{"formula": "4H-SiC", "sg": "P63mc", "case": "complex of a beryllium atom occupying a silicon lattice site and a fluorine atom occupying a carbon lattice site, 4H polytype, charge 0, spin 1/2, on the hexagonal site of Si and the quasi-cubic site of C, about C1 symmetry, nucleus: Si with 3 C at 1.85 to 1.86 Å, with the most spin", "xc": "HSE", "remark": "this charge is never the stable one; the isotropic part lacks core polarization", "²⁹Si principal hyperfine coupling constant (smallest in magnitude) [MHz]": -245, "median-magnitude eigenvalue of A(²⁹Si) [MHz]": -245, "²⁹Si A-tensor eigenvalue of greatest magnitude [MHz]": -431}
{"formula": "Si", "case": "complex of a gold substitutional and an iron interstitial defect, charge 0, spin 3/2, about Cs symmetry, nucleus: Si with 4 Si at 2.35 to 2.41 Å and 1 Fe at 2.64 Å, 2.64 Å from the atom with the most spin", "xc": "HSE", "remark": "the isotropic part lacks core polarization", "²⁹Si principal hyperfine coupling constant (smallest in magnitude) [MHz]": -3.64, "median-magnitude eigenvalue of A(²⁹Si) [MHz]": -3.76, "²⁹Si A-tensor eigenvalue of greatest magnitude [MHz]": -7.37}